First-principles data

the reaction SiH2I2* → SiH2I* + I* on Co/Si-terminated CoSi(100) precovered with 8.5 Cl per nm², 1.17 nm² cell | optB88-vdW//rev-vdW-DF2 (remark: the same calculation in rev-vdW-DF2 missed its lab check on clean surfaces' barriers; the surface itself rearranges; it may split as it lands; the saddle has no imaginary mode on a rigid slab; the layer rearranges into a higher form than its reference, and a lower one may exist; the barrier may be too low, as DFT didn't follow the whole path) | activation barrier relative to the adsorbed reactant 2.64 eV
CH3CH(CH3)OH* → CH3CH(CH2)OH* + H* on Ir(111) precovered with 7.8 CO/nm², 1.03 nm² cell | optB88-vdW//rev-vdW-DF2 (remark: the same calculation in rev-vdW-DF2 missed its lab check on clean surfaces' barriers; the layer rearranges into a higher form than its reference, and a lower one may exist) | activation barrier relative to the adsorbed reactant 1.16 eV | energy of the activated complex relative to the reactant in the gas phase 0.54 eV | change in transition-state energy from the clean surface, with both energies relative to the gas 0.67 eV
reaction Si2Cl6* → 2 SiCl3* on Si-terminated IrSi(011) (axes b < a < c) precovered with 19.1 Ir per nm², 1.57 nm² cell | optB88-vdW//rev-vdW-DF2 (remark: the same calculation in rev-vdW-DF2 missed its lab check on clean surfaces' barriers; the surface itself rearranges; DFT didn't follow the whole path; the saddle is mainly another motion than the bond's breaking) | activation barrier relative to the adsorbed reactant 0.63 eV
CH3* dissociation to CH2* + H* on the Ti5Si3(0001) surface exposing both Si and Ti | RPBE//rev-vdW-DF2 (remark: the program warned about an electronic state) | activation barrier relative to the adsorbed reactant 1.13 eV